| crystal | symmetry | system | functional | mean strain normal to the load axis [%] |
|---|---|---|---|---|
| trigonal GeSSe | No. 156 | ε_[0001] = -1%, uniaxial | r2SCAN+D3(BJ) | 0.084 |